{"compound": "gaseous RuBr3⁺", "system": "triplet, cation of: ruthenium tribromide", "method": "ωB97X-D3(BJ)", "remark": "a ground state's spin is unsure", "center–ligand internuclear distance R(Ru–Br) [Å]": 2.231, "angle Br-Ru-Br [deg]": 113}
{"compound": "gaseous RuBr", "system": "name: ruthenium monobromide", "method": "ωB97X-D3(BJ)", "Ru–Br distance [Å]": 2.397}
{"compound": "gaseous RuBr2(CO)3⁻", "system": "doublet, anion of: dibromotricarbonylruthenium", "method": "ωB97X-D3(BJ)", "center–ligand internuclear distance R(Ru–Br) [Å]": 2.546, "minimum Ru–C distance between central atom and ligand [Å]": 1.869, "max. central atom-ligand distance d(Ru-C) [Å]": 1.930, "angle Br-Ru-Br [deg]": 92, "smallest Br–Ru–C bond angle [deg]": 86, "largest Br–Ru–C bond angle [deg]": 165}
{"compound": "gaseous RuBr3⁻", "system": "quintet, anion of: ruthenium tribromide", "method": "ωB97X-D3(BJ)", "center–ligand internuclear distance R(Ru–Br) [Å]": 2.467, "angle Br-Ru-Br [deg]": 120}